Computed values

delafossite copper indium oxide by DFT-PBEsol (remark: doubtful) => direction-averaged hole mass mh (harmonic mean) 3.155 mₑ
magnesium oxide (MgO), +4.5% shear deformation between [001] and [110] by PBE+D3(BJ) => direction-averaged hole mass mh (harmonic mean) 0.873 mₑ, E(ε) − E(0) 8.571 meV/atom, shear stress σs 6.529 GPa
AlInP2 (P-4m2) by DFT-PBEsol => direction-averaged hole mass mh (harmonic mean) 0.248 mₑ, Hill shear modulus 37.98 GPa, Hill-averaged Young's modulus 97.77 GPa, elastic constant C11 136.3 GPa, elastic constant C12 35.39 GPa
magnesium telluride (MgTe) (Cmc21) by DFT-PBEsol => direction-averaged hole mass mh (harmonic mean) 0.444 mₑ, Hill shear modulus 11.14 GPa, Hill-averaged Young's modulus 30.34 GPa, νH 0.361, vL (polycrystal) 3.686 km/s, transverse acoustic velocity vT in polycrystalline form 1.718 km/s
cadmium telluride (CdTe), +0.5% isotropic strain within the (001) plane by PBE+SOC => direction-averaged hole mass mh (harmonic mean) 0.099 mₑ [experiment: unstrained CdTe (zincblende, F-43m): hole mass 0.66 m_e (77 K)]
zinc-blende ZnO, under 12 GPa pressure by DFT-r2SCAN => direction-averaged hole mass mh (harmonic mean) 0.533 mₑ [experiment: ZnO (wurtzite, P63mc) at ambient pressure: hole mass 0.59 m_e (single value)]
N2ScY (P3m1) by rSCAN => direction-averaged hole mass mh (harmonic mean) 0.459 mₑ
YAlN2 (P3m1) by rSCAN => direction-averaged hole mass mh (harmonic mean) 1.958 mₑ
cubic antiperovskite Ca3NSb, -3% isotropic strain within the (111) plane by revPBE+D3(BJ) (remark: doubtful: the gap is so narrow that the bands may be inverted) => direction-averaged hole mass mh (harmonic mean) 0.129 mₑ
rock-salt barium telluride (Fm-3m), -2% isotropic strain within the (001) plane by WC => direction-averaged hole mass mh (harmonic mean) 0.333 mₑ
rock-salt calcium selenide (Fm-3m), under 6 GPa pressure by revPBE+D3(BJ) => direction-averaged hole mass mh (harmonic mean) 0.368 mₑ
indium phosphide (InP), +1% isotropic strain within the (111) plane by DFT-r2SCAN => direction-averaged hole mass mh (harmonic mean) 0.160 mₑ, E(ε) − E(0) 1.926 meV/atom, average in-plane stress (σxx + σyy)/2 (tensile > 0) 1.426 GPa [experiment: unstrained InP (F-43m): hole mass 0.4 m_e (averaged)]
C2HfSi (P3m1), +0.8% isotropic strain within the (0001) plane by optB88-vdW => direction-averaged hole mass mh (harmonic mean) 1.296 mₑ, E(ε) − E(0) 1.405 meV/atom, average in-plane stress (σxx + σyy)/2 (tensile > 0) 2.133 GPa
antifluorite lithium sulfide, +1.2% isotropic strain within the (111) plane by DFT-PBEsol => direction-averaged hole mass mh (harmonic mean) 0.705 mₑ, Hill shear modulus 32.58 GPa, Hill-averaged Young's modulus 76.49 GPa, E(ε) − E(0) 1.302 meV/atom, average in-plane stress (σxx + σyy)/2 (tensile > 0) 1.125 GPa
zinc-blende GaP (F-43m), -0.8% biaxial strain in the (001) plane by AM05 => direction-averaged hole mass mh (harmonic mean) 0.214 mₑ, E(ε) − E(0) 1.288 meV/atom, average in-plane stress (σxx + σyy)/2 (tensile > 0) -1.173 GPa [experiment: unstrained GaP (F-43m): hole mass 0.6 m_e (single value)]
defect chalcopyrite zinc thiogallate by DFT-r2SCAN => direction-averaged hole mass mh (harmonic mean) 0.472 mₑ
BeS2Zn (P3m1), +1% axial strain in the [0001] direction by WC => direction-averaged hole mass mh (harmonic mean) 0.536 mₑ, E(ε) − E(0) 0.782 meV/atom, applied uniaxial stress (σ > 0 for tension) 1.687 GPa
Li3AgCl4 (Pm-3m) by optB88-vdW => direction-averaged hole mass mh (harmonic mean) 0.603 mₑ, ΔH_mix relative to AgCl (Fm-3m) and LiCl (Fm-3m) 42.64 meV/atom
GaN2Y (P-4m2), -3% (001) biaxial strain, out-of-plane dimension fixed by DFT-r2SCAN => direction-averaged hole mass mh (harmonic mean) 1.257 mₑ, E(ε) − E(0) 28.70 meV/atom, average in-plane stress (σxx + σyy)/2 (tensile > 0) -10.65 GPa
scheelite-type lead molybdate by DFT-r2SCAN => direction-averaged hole mass mh (harmonic mean) 1.297 mₑ
zinc-blende ZnS, under 7.5 GPa pressure by DFT-PBE => direction-averaged hole mass mh (harmonic mean) 0.374 mₑ [experiment: ZnS (zincblende, F-43m) at ambient pressure: hole mass 0.59 m_e (300 K)]
BeSe2Zn (R3m), +1.5% isotropic strain within the (0001) plane by DFT-r2SCAN => direction-averaged hole mass mh (harmonic mean) 0.377 mₑ, E(ε) − E(0) 3.947 meV/atom, average in-plane stress (σxx + σyy)/2 (tensile > 0) 2.178 GPa
KPSn (P63mc) by DFT-PBEsol => direction-averaged hole mass mh (harmonic mean) 0.383 mₑ, Hill shear modulus 20.03 GPa, Hill-averaged Young's modulus 49.55 GPa, elastic constant C11 67.97 GPa, elastic constant C12 20.34 GPa
3C-SiC (F-43m), +2% uniaxial strain along [001], other dimensions held by mBJ => direction-averaged hole mass mh (harmonic mean) 0.500 mₑ [experiment: unstrained SiC (3C, F-43m): hole mass 0.45 m_e]